monoclinic CuAlTe2 (Pm, #6), 2D form, 3 layers thick / HSE06+D3 / calculated energy band gap: 1.60 eV; vs experimental value: bulk CuAlTe2 (I-42d): band gap 2.06 eV (approximate)
orthorhombic SnSiGe2(110) surface (Imm2, #44), film thickness: 11.8 Å, termination: H / HSEsol / calculated energy band gap: 1.46 eV
body-centered tetragonal Ga(100) surface, film 11.2 angstroms in thickness / HSE06 / calculated energy band gap: 0.00 eV; vs experimental value: bulk Ga (phase not stated): band gap 0 eV (a metal, no gap)
rhombohedral InAl3P2Sb2(11-20) surface (R3m, #160), film 6.3 angstroms in thickness / PBEsol / calculated energy band gap: 0.17 eV
tetragonal TaMo2(110) surface (P4/mmm, #123), film 9.0 angstroms in thickness / HSE06 / calculated energy band gap: 0.00 eV
SrMg2As2 (P-3m1), (10-11) surface, 6.8 Å film / HISS / calculated energy band gap: 2.47 eV
rhombohedral Ba2Pd6GeAs(11-20) surface (R-3m, #166), film 10.0 angstroms in thickness / PBEsol / calculated energy band gap: 0.00 eV
monoclinic SrPt2SnAs(010) surface (P21/m, #11), film 6.7 angstroms in thickness / HSE06 / calculated energy band gap: 0.00 eV
CoPd2 (Immm), (110) surface, 10.9 Å film / PBEsol / calculated energy band gap: 0.00 eV
cubic Cs2MnBr6(110) surface (Fm-3m, #225), film 11.2 angstroms in thickness / PBEsol+DMFT / calculated energy band gap: 1.21 eV
FeIr2Rh, film with its surfaces parallel to the (100) planes, film thickness ca. 8 Å, Miller indices {110} in the underlying tetragonal lattice, Co substitution at the outermost Fe positions / PBEsol+DMFT / calculated energy band gap: 0.00 eV
orthorhombic HfTi2SiO8 (Imm2, #44) / HSE06 / calculated energy band gap: 3.44 eV
rhombohedral Na2Sc2TiSn3O12 (R3, #146) / HSE06 / calculated energy band gap: 4.63 eV
Ti4SbN2S (P-6m2), (11-20) surface, 6.4 Å film / PBEsol / calculated energy band gap: 0.00 eV
monoclinic In2Ga2S3Se (Cm, #8), 2D form, 1L / r²SCAN+D3(BJ) / calculated energy band gap: 2.39 eV
GeSe (C2/m) / rVV10 / calculated energy band gap: 0.00 eV; vs experimental value: GeSe (orthorhombic, Pnma): band gap 1.16 eV
tetragonal RbIn4I5 (I4/m, #87) / HISS / calculated energy band gap: 2.52 eV
Ba4AsSe2 (Cmcm), (110) surface, 8.7 Å film / HSE12s (remark: doubtful: the gap is so narrow that the bands may be crossed or inverted) / calculated energy band gap: 0.10 eV
Ra2Sn (Fm-3m) / HSE06 / calculated energy band gap: 0.22 eV
NbPt6Ni2, film with its surfaces parallel to the (100) planes, roughly 11 angstroms thick, using the ordered phase's crystallographic axes, outermost platinum atoms replaced by iridium / HSE06 / calculated energy band gap: 0.00 eV
hexagonal Mg3Y3Au2Cu (P-62m, #189) / PBEsol / calculated energy band gap: 0.00 eV
La2AuAl6Ge4 (R-3m) / r2SCAN / calculated energy band gap: 0.00 eV
orthorhombic Sr2FePtSn6 (Amm2, #38) / PBEsol+DMFT / calculated energy band gap: 0.00 eV
hexagonal Cu5Si (P-62m, #189) / HSE06 / calculated energy band gap: 0.00 eV